r2SCAN with HSE06 band edges gives the β-Ga2O3(001)–TiFe2 interface (remark: this method failed its lab check) an electron barrier of 0.16 eV and a hole barrier of 4.02 eV.
r2SCAN+rVV10 with HSE06 band edges gives cubic CdTe(110) with a tetragonal ZrO2(100) overlayer a valence offset (film less substrate) of -2.41 eV and a conduction offset (film less substrate) of 1.99 eV.
HSE06 + spin-orbit coupling gives the SiGe (Ge fraction 0.21875)/SiGe (Ge fraction 0.59375) heterojunction, pseudomorphic on Ge(001) an electron barrier from the first layer into the second of 0.347 eV, a hole barrier from the first layer into the second of -0.175 eV, a theoretical first layer's gap of 0.539 eV and a theoretical second layer's gap of 0.710 eV.
r2SCAN+rVV10 with HSE06 band edges gives P-43m Cu3TaTe4(100) on P4/nmm LaSF(001) a valence offset (film less substrate) of 1.67 eV and a conduction offset (film less substrate) of 0.95 eV.
r2SCAN+rVV10 gives α-Pt2Si(112) on tetragonal Pb2ZrTiO6(100) [perovskite (110)] a shortest distance across of 1.65 Å.
r2SCAN+rVV10 predicts that the Ag(111)–monolayer h-BN interface has a unrelaxed work of separation of 0.393 J/m², a spacing of 3.329 Å, a work function of the contact of 4.526 eV and a change of vacuum level on adding the sheet of -0.791 eV.
r2SCAN+rVV10 predicts that 1T-PdTe2(0001) on tetragonal Ba2CaWO6(101) has a shortest distance across of 3.12 Å and an interface dipole of 1.42 eV.
r²SCAN gives Zr3Au on ZnO(000-1) an interface energy of -4.19 J/m².
r2SCAN+rVV10 predicts that I-42d CuBSe2(103) on Pnnm RuP2(001) has a work of separation of 1.39 J/m², a shortest distance across of 2.19 Å and an interface dipole of -0.28 eV.
r2SCAN with HSE06 band edges gives the 4H-SiC(000-1)–Zr interface (remark: this method failed its lab check) an electron barrier of 0.90 eV and a hole barrier of 2.23 eV.
r2SCAN+rVV10 with HSE06 band edges gives rhombohedral RbLaS2(10-14) with a tetragonal AlInP2(100) [zincblende (110)] overlayer a valence offset (film less substrate) of 0.82 eV and a conduction offset (film less substrate) of -0.42 eV.
dielectric-dependent PBE0 gives amorphous AlN on Ge7Sn (remark: a learned potential made the glass; this method failed its lab check) a theoretical insulator gap of 3.638 eV.
r2SCAN+rVV10 predicts that the NbC(100)–monolayer MoSe2 interface has a unrelaxed work of separation of 0.591 J/m², a spacing of 3.108 Å, a work function of the contact of 3.730 eV and a change of vacuum level on adding the sheet of 0.398 eV.
r2SCAN with HSE06 band edges predicts that the InGaP2(001)–NiSb2 interface (remark: this method failed its lab check) has an electron barrier of 1.04 eV and a hole barrier of 0.70 eV.
r2SCAN+rVV10 predicts that wurtz-stannite Cu2HgSiS4(110) on cuprite Cu2O(111) has a work of separation of 0.98 J/m², a shortest distance across of 2.03 Å and an interface dipole of -0.08 eV.
r2SCAN+rVV10 predicts that orthorhombic AlGaN2(010) [wurtzite (10-10)] on hexagonal BeO(10-10) has a work of separation of 1.00 J/m², a shortest distance across of 1.77 Å and an interface dipole of 0.08 eV.
r2SCAN+rVV10 with HSE06 band edges predicts that zinc-blende AlSb(110) covered by hexagonal Cr2AlC(10-10) (remark: this method failed a lab check: a barrier's change between two metals on one substrate) has an electron barrier of 0.92 eV and a hole barrier of 0.64 eV.
r2SCAN+rVV10 gives P4/nmm ZrSiSe(001) on Fm-3m NiO(100) (remark: this method failed a lab check: work of separation) a work of separation of 0.57 J/m².
r2SCAN+rVV10 predicts that Cr(110) on Zr-ended SrZrO3(101) (orthorhombic perovskite structure) has a spacing of 1.96 Å.
dielectric-dependent PBE0 predicts that the GaP/amorphous SrO interface (remark: a learned potential made the glass; this method failed its lab check) has a theoretical insulator gap of 4.125 eV.
r²SCAN gives the GaAs(001)–HfAl3 interface an interface energy of 0.88 J/m².
r2SCAN+rVV10 predicts that tetragonal ZnCN2(100) on tetragonal KN3(112) has a work of separation of 0.56 J/m², a shortest distance across of 2.07 Å and an interface dipole of 1.30 eV.
r2SCAN+rVV10 with HSE06 band edges gives tetragonal SrWO4(112) with a trigonal AgScSe2(0001) overlayer a valence offset (film less substrate) of 4.12 eV and a conduction offset (film less substrate) of -0.48 eV.
r2SCAN+rVV10 with HSE06 band edges predicts that P4/nmm WO3(001) on Fd-3m Si(100) has a valence offset (film less substrate) of -1.74 eV and a conduction offset (film less substrate) of -1.19 eV.